According to AM05, the yttrium zinc gallium germanide Y3ZnGa3Ge2 in P31m has a density of states within about 0.4 eV of the Fermi energy of 0.394 states/eV per atom.